DFT results

## uncovered (111) face of rhodium, surface Rh atom (bonded to 9 Rh, and to Cl of the adsorbate; level with the adsorbate-free surface's top heavy atom; one of 5 alike) beside reacted GaCl3 (split into ClGa (on Rh) and 2 × Cl (on Rh)), adsorbate coverage of 1.01 per nm²
RPBE ΔSCF on r2SCAN+rVV10 geometries results
remark: its lab check passed, but had no case like this; other products may be lower
Rh 3d5/2 BE (vs. EF, one-point calibration to experiment): 306.92 eV
XPS chemical shift of Rh 3d5/2 from the substrate component: -0.30 eV